Calculated properties

We ran r2SCAN on cubic V3Zn2N (P4132) (remark: metallic, and in good metals electrons carry most of the heat) and found that its ratio of bulk modulus to shear modulus is 1.54, its longitudinal sound velocity is 7.41 km/s, its transverse acoustic velocity is 4.37 km/s, its mean sound velocity v_m is 4.84 km/s, its Debye temperature θ_D is 637 K and its glass limit of κ_lat is 1.8 W m⁻¹ K⁻¹.
We ran r2SCAN+U shifted to the HSE06 gap on SrMn(PO4)2 (P-1) and found that its long-wavelength refractive index is 1.91, its optical permittivity ε_opt is 3.66, its refractive index at 589 nm is 2.05, its birefringence in the long-wavelength limit is 0.195, its optical birefringence at 589 nm is 0.263 and its direct absorption onset at α = 1 μm⁻¹ is 2.38 eV.
When monoclinic Zr2GaSn (P21/m) is calculated with r2SCAN, the PDOS(E_F) of zirconium 4d orbitals per eV per atom of Zr is 0.73, the PDOS(E_F) of gallium 4s orbitals per eV per atom of Ga is 0.004, the PDOS(E_F) of gallium 4p orbitals per eV per atom of Ga is 0.078, the PDOS(E_F) of tin 5s orbitals per eV per atom of Sn is 0.004 and the PDOS(E_F) of tin 5p orbitals per eV per atom of Sn is 0.078.
When NbFe4Al (F-43m) is calculated with r2SCAN, the V_zz(Nb) is 0.00 ×10²¹ V/m², the V_zz(Fe) is -8.15 ×10²¹ V/m², the (V_xx − V_yy)/V_zz at the Fe site is 0.00 and the V_zz(Al) is 0.00 ×10²¹ V/m².